First-principles data

[r2SCAN+rVV10] ordered Mg2.5Zn0.5In [C2/m], neutral Zn antisite on the Mg site (next to 8 Mg and 4 Zn), 32-atom cell, from the pure elements: defect formation energy = -0.08 eV
[mBEEF] Tl4C2Se5S [P1] (remark: doubtful: it includes the strain energy of another functional's geometry): energy of formation = 0.01 eV/atom
[LDA] SnHfS3Se [Imm2], (110) slab, 5.2 Å film: computed band gap = 0.90 eV
[r2SCAN] BaAsF [Cmcm], (001) surface, 6.5 Å film: ionization energy = 3.28 eV